Calculated properties

BaSrZrTiO6 in F-43m, #216 | SevenNet-l3i5 (machine-learned potential) (remark: doubtful: the cell and its end members may not have kept one structure) | energy of mixing from Ba2ZrTiO6 and Sr2ZrTiO6 in the Fm-3m structure: 4.201 meV/atom